Formula & Space group & Functional & Remark & Energy relative to the octahedral (1T) structure [meV/atom] \\
\hline
hafnium(IV) selenide & Pa$\bar{3}$, No. 205 & DFT (PBE) & doubtful: it includes the strain energy of another functional's geometry & 311.1 \\
zirconium(IV) telluride & Pa$\bar{3}$, No. 205 & LDA (VWN) & doubtful: it includes the strain energy of another functional's geometry & 305.5 \\